First-principles data

Crystal & Space group & Method & Remark & ΔHf [eV per atom] & measured \\
\hline
Cu2HgGeTe2S2 & Fmm2 & SCAN & doubtful: it includes the strain energy of another functional's geometry & -0.20 & - \\
orthorhombic Zr6Bi2SbO6 & Fmmm & r2SCAN & - & -2.45 & - \\
VMo & Pmmn & r2SCAN+D3(BJ)-ATM+SOC & doubtful: it includes the strain energy of another functional's geometry & -0.09 & - \\
orthorhombic ZnSnN2 & Pna21 & PET-OMat-S+D3(BJ) (machine-learned potential) & - & -0.11 & - \\
Fe4PdPtNi10 & P2/m & PBEsol & - & -0.08 & - \\
InGa4P2Sb3 & R3m & LDA & doubtful: it includes the strain energy of another functional's geometry & -0.18 & - \\
orthorhombic PbS2 & Pnnm & WC & doubtful: it includes the strain energy of another functional's geometry & -0.26 & - \\
hexagonal Cu7Ag & P-6m2 & optB88-vdW & - & 0.07 & - \\
cubic Nb4V3MoCr16 & P-43m & r2SCAN & doubtful: the reference from which the result counts may be unsound & 0.21 & - \\
Pd3Te4 & C2/m & PBEsol & - & -0.37 & - \\
monoclinic Ca5LaN4 & C2/m & WC & doubtful: it includes the strain energy of another functional's geometry & -1.15 & - \\
WRu3 & I4/mmm & MACE-MPA-0 (machine-learned potential) & - & 0.02 & - \\
tetragonal Y5NiSe4 & I4/m & MACE-MPA-0 (machine-learned potential) & - & -1.51 & - \\
Ti5SiCN3 & Imm2 & HSE06 & - & -1.16 & - \\
tetragonal MnAl3 & P42/mnm & PBEsol & - & -0.20 & MnAl3 (phase not stated): formation enthalpy = -15.3 kcal/mol (298 K) \\
orthorhombic Ni2SnSb & Pmmn & LDA & doubtful: it includes the strain energy of another functional's geometry & -0.34 & - \\
monoclinic Tl2Cu2HfS4 & C2/m & r2SCAN & - & -0.91 & - \\
monoclinic HfZr2Se3Te3 & Cm & rev-vdW-DF2 & - & -1.11 & - \\
KNaLi2Ti2Cr2Se8 & C2/m & r2SCAN & - & -1.22 & - \\
orthorhombic Y3IrO & Cmcm & HSE06 & doubtful: it includes the strain energy of another functional's geometry & -1.65 & - \\
monoclinic In2GaAl3N6 & Pm & PBEsol & - & -0.77 & - \\
tetragonal TaPd9In2 & I4/mmm & PBEsol & - & -0.51 & - \\
orthorhombic Sb4Se3Te3 & Immm & r2SCAN & - & 0.02 & - \\
orthorhombic TaPtSi & Pnma & HSE06 & - & -0.86 & - \\